HSE06 predicts that tetragonal Ba$_{2}$ZrHfO$_{6}$ (P4/mmm, #123) has an energy of formation of -3.44 eV per atom.
PET-OMAD-S (machine-learned potential) gives monoclinic Ba$_{2}$Ca$_{2}$Au$_{4}$As$_{3}$P (Cm, #8) an energy of formation of -0.90 eV per atom.
MACE-MPA-0 (machine-learned potential) predicts that trigonal AuIn$_{2}$SnBi (P3m1, #156) has an energy of formation of -0.05 eV per atom.
r2SCAN gives ScIn3GaN5 (R3m) an energy of formation of -0.50 eV per atom.